DFT results

According to r²SCAN ΔSCF on r²SCAN+rVV10 geometries, a surface O atom (bonded to H and Si, and to Al of the adsorbate; donating an H bond to O; level with the adsorbate-free surface's top heavy atom) beside the adsorbed product of the step O-AlMeCl* + O3 → O-AlCl(CH2-OOOH)* (earlier: AlMe2Cl monomer binds at O-H and loses Me as CH4) on α-cristobalite SiO₂(101) surface with 4.9 single silanol groups per nm² (coverage 0.61 per nm²) (remark: its lab check passed, but had no case like this; the product may have lower forms) has an EB(O 1s) (adsorbate-free surface E_vac = 0, calibrated to one experimental line) of 539.38 eV, an O 1s binding energy shift relative to the substrate peak of 1.41 eV, an initial-state O 1s chemical shift referenced to the substrate signal of 1.29 eV and a ΔBE_final(O 1s) vs. substrate peak of 0.12 eV.